Crystal & Case & Theory & Remark & Result \\
\hline
Zn and Si co-doped wurtzite Al$_{0.67}$Sc$_{0.33}$N (4.17% and 4.17% of cation sites, respectively) & zero stress, single Al$_{28}$Sc$_{16}$Si$_{2}$Zn$_{2}$N$_{48}$ SQS, lowest-energy unconstrained switching path found, 48 f.u. reversed & r2SCAN+rVV10 & not checked against measurements & ferroelectric switching barrier 68.0 meV per formula unit \\
polar o-phase of ZrO$_{2}$ (Pca2₁) & (011) thin film, -2% biaxial misfit strain, collective polarization reversal passing through the tetragonal structure & HSE06 on r2SCAN+rVV10 geometries & not checked against measurements & ferroelectric switching barrier 34.2 meV per formula unit \\
polar orthorhombic Hf$_{0.25}$Zr$_{0.75}$O$_{2}$ (space group 29) with cation-site La at 6.25% and compensating O vacancies on 1.56% of the O sublattice & zero stress, single Zr$_{23}$Hf$_{7}$La$_{2}$O$_{63}$ SQS cell, homogeneous polarization switching with polar and spacer layers interchanged & HSE06 on r2SCAN+rVV10 geometries & not checked against measurements & ferroelectric switching barrier 38.6 meV per formula unit \\
polar orthorhombic (Pca21) Hf0.5Zr0.5O2 with Sn on 6.25% of the cation sites & (111) film at +2% biaxial strain, one quasi-random Hf15Zr15Sn2O64 cell, lowest unconstrained path found for polarization reversal in 32 formula units & r2SCAN+rVV10 & not checked against measurements & ferroelectric switching barrier 39.8 meV per formula unit \\
indium-doped wurtzite GaN (16.7% of cation sites) & (0001) layer, 0% biaxial strain, one quasi-random Ga$_{40}$In$_{8}$N$_{48}$ structure, lowest polarization-inversion path found with no constraint on the path, 48 formula units & GGA-PBEsol & not checked against measurements & ferroelectric switching barrier 111.8 meV per formula unit \\
HfO$_{2}$:(Y,Ta) in the polar Pca2₁ phase, on 6.25% and 6.25% of cation sites respectively & Hf$_{28}$Y$_{2}$Ta$_{2}$O$_{64}$ SQS (one configuration), (001) film strained biaxially by +2%, collective polarization reversal, anions crossing the cation planes, Pbcm-mediated & GGA-PBEsol & not checked against measurements & ferroelectric switching barrier 167.5 meV per formula unit; energy offset of the reversed-polarization state from the starting state, without dopant migration 0.1 meV per formula unit; c-axis spontaneous polarization, half the polarization change on switching 70.7 μC/cm² \\
Sr and Sn co-doped wurtzite GaN (4.17% and 4.17% of cation sites, respectively) & fully relaxed, one Ga$_{44}$Sr$_{2}$Sn$_{2}$N$_{48}$ SQS, uniform switching through the layered hexagonal (P6_3/mmc) structure & LDA & not checked against measurements & ferroelectric switching barrier 448.1 meV per formula unit; energy offset of the reversed-polarization state from the starting state, without dopant migration 3.7 meV per formula unit; c-axis spontaneous polarization, half the polarization change on switching 132.1 μC/cm² \\
HfO$_{2}$:(Sr,Mo) in the polar Pca2₁ phase, on 6.25% and 6.25% of cation sites respectively & σ = 0, Hf$_{28}$Sr$_{2}$Mo$_{2}$O$_{64}$ SQS (one configuration), homogeneous P reversal through Pbcm, O anions traversing the metal planes & HSE06 on r2SCAN+rVV10 geometries & not checked against measurements & ferroelectric switching barrier 164.0 meV per formula unit \\
polar orthorhombic Pca21 phase of HfO$_{2}$ in which strontium replaces 6.25% of the cations, filling consecutive cation planes normal to c one at a time, and 3.12% of the oxygen atoms are removed for charge balance & σ = 0, Hf$_{30}$Sr$_{2}$O$_{62}$ cell, lowest unconstrained +P → −P path found for 32 f.u. & r2SCAN+rVV10 & not checked against measurements & ferroelectric switching barrier 51.4 meV per formula unit \\
Li and Ta co-doped wurtzite GaN (4.17% and 4.17% of cation sites, respectively) & zero stress, single Ga$_{44}$Li$_{2}$Ta$_{2}$N$_{48}$ SQS, lowest-energy unconstrained switching path found, 48 f.u. reversed & LDA & not checked against measurements & ferroelectric switching barrier 106.5 meV per formula unit \\
Mg and Hf co-doped wurtzite AlN (8.33% and 8.33% of cation sites, respectively) & (0001) layer, +1% biaxial strain, one quasi-random Al$_{40}$Mg$_{4}$Hf$_{4}$N$_{48}$ structure, lowest polarization-inversion path found with no constraint on the path, 48 formula units & GGA-PBEsol & not checked against measurements & ferroelectric switching barrier 74.2 meV per formula unit \\
Ca and Hf co-doped wurtzite AlN (16.7% and 16.7% of cation sites, respectively) & (0001) layer, +1% biaxial strain, one quasi-random Al$_{32}$Ca$_{8}$Hf$_{8}$N$_{48}$ structure, lowest polarization-inversion path found with no constraint on the path, 48 formula units & LDA & not checked against measurements & ferroelectric switching barrier 42.8 meV per formula unit \\